| crystal | symmetry | case | functional | remark | density of electronic states g(E) within roughly 0.2 eV on either side of the Fermi level [states/eV per atom] |
|---|---|---|---|---|---|
| TiNb2Ru6Al3 | Immm | (001) surface, 6.5 Å film | r²SCAN | doubtful | 0.612 |
| MgRhZr | P4/nmm, #129 | (100) surface plane, 9.7 Å film | HSE12s | - | 0.474 |
| Ga₃NbTi₄ | I4/mmm, #139 | (100) surface plane, 10.9 Å film | HSE06 | - | 0.427 |
| AlGa₂Pt₂ | P3̄m1, #164 | - | r²SCAN | - | 0.177 |
| NbSi₆TaW | Fmm2, #42 | (100) surface plane, 9.2 Å film | r2SCAN+D3(BJ)-ATM+SOC | - | 0.349 |
| Au₃Sb₂Sn₂ | C2/m, #12 | (110) surface plane, 12.1 Å film | r²SCAN | - | 0.439 |
| AgAu₂Nb | P4/mmm, #123 | (110) surface plane, 6.1 Å film | r²SCAN | - | 0.616 |
| Bi₂InPd₆ | - | (101̄0) slab, about 13 Å thick (on the ordered crystal's own axes), with Ag for the outermost Pd | PBEsol | - | 0.456 |